DFT results

Calculations on a neutral S-on-Te antisite (S_Te) in a sheet of Ga2TeS (32-atom cell) with DFT-PBEsol (remark: doubtful) yield an E_vac − E_CBM of 4.3 eV.
With r²SCAN+SOC, we obtain for P at the S position (P_S) in Cu2GeS2Te [No. 44] (1 in 10) (remark: doubtful: it includes the strain energy of another functional's geometry) a substitutional energy of 1.0 eV.
Calculations on Cd7S3Se2Te2 [Imm2] with DFT-PBEsol yield a calculated max. energy gap near EF of 0.337 eV and a calculated ε(lowest unoccupied) − ε(highest occupied) of 0.337 eV.
Calculations on K2FeRuO6 [No. 160] with DFT-PBEsol (remark: doubtful: the cell and its end members may not have kept one structure) yield a mixing energy relative to KRuO3 and KFeO3 in the R-3m structure of -28.46 meV per atom.
With DFT-HSE06, we obtain for the neutral O vacancy (V_O) (4-fold site) in Sr2CrTaO6 [No. 87] (30-atom cell) (remark: not the ground state) a calculated max. energy gap near EF of 1.260 eV, a calculated ε(lowest unoccupied) − ε(highest occupied) of 1.260 eV, a total spin moment ms of the cell of 9 μ_B and a largest on-site spin moment of 2.958 μ_B.
Calculations on Ag2ClI [I-42d] with optPBE-vdW yield a calculated bandgap of 1.3 eV.
With DFT-r2SCAN, we obtain for Be at the Al position (Be_Al) (site 3 of 3) in Al6As5Sb [No. 115] (1 in 12) (remark: doubtful) a substitutional energy of 1.0 eV.
With DFT-PBEsol, we obtain for P substituting for Se (next to 4 Cd) in Cd3Hg3S4Se2 [P3m1] (1 in 6) a calculated ε(lowest unoccupied) − ε(highest occupied) of 0.000 eV.
Calculations on the (010) surface of GaAlAsSb [Cm] (10.6 Å film) with HSE03 (remark: doubtful) yield a density of states within about 0.2 eV of the Fermi energy of 0.289 states/eV per atom.
Calculations on neutral interstitial Si (Si_i) in Ca2Pt3ZnSi4 [No. 115] (40-atom cell, from the pure elements) with OFR2 (remark: doubtful: it includes the strain energy of another functional's geometry) yield a formation enthalpy of 2.4 eV.
With DFT-HSE06, we obtain for the (11-20) facet of GaAl3P2As2 [No. 156] (3.9 Å film) an E_vac − E_CBM of 3.5 eV.
With DFT-r2SCAN, we obtain for Ge at the Sn position (Ge_Sn) in CdSn2Te3 [No. 139] (1 in 10) a substitutional energy of 0.5 eV.